First-principles data

MgCd3ZnTe5 in Cm | HSE06@PBE | calculated smallest direct gap 1.853 eV
Hf2SiGe in Pmma | GGA-PBE | volume 20.5 Å³ per atom